| compound | case | functional | remark | Bader charge of Hf (ground state) [e] | Bader charge of Hf (with the core hole, counting its charge) [e] | range of the initial-state Hf 4f7/2 shifts over the like atoms (highest less lowest) [eV] |
|---|---|---|---|---|---|---|
| bare monoclinic HfO2(-111) | surface Hf atom (bonded to 6 O, and to Cl of the adsorbate; 1.4 Å below the adsorbate-free surface's top heavy atom; one of 4 alike) beside intact adsorbed ZrCl4, coverage 0.76 per nm² | r2SCAN on r2SCAN+rVV10 geometries | partly dissociated, with a bond stretched by over 18% | 2.62 | 2.75 | 0.30 |